DFT results

Task: estimate the BEEF-vdW result for Ag6GaSn (P4/mmm) (remark: doubtful).
Answer: density of states N(E) averaged over approximately EF ± 0.4 eV 0.296 states/eV per atom

Task: estimate the DFT (LDA) result for Sc_i× in Sc5CO5 (No. 12) (calculated in a cell of 33 atoms).
Answer: density of states N(E) averaged over approximately EF ± 0.4 eV 0.240 states/eV per atom